DFT results

| Formula | Space group | Case | Theory | Remark | Migration barrier at +2% biaxial strain in the (001) plane [eV] |
|---|---|---|---|---|---|
| o-HfO₂ | Pca2₁, No. 29 | Taᵢ diffusion, path: the lowest for long-range travel along one line, charge +2 | r2SCAN | depends on the cell's size; a rival form or path lies close; the supercell may bias an open shell's anisotropy; it may have changed its form; not checked against measurements | 2.270 |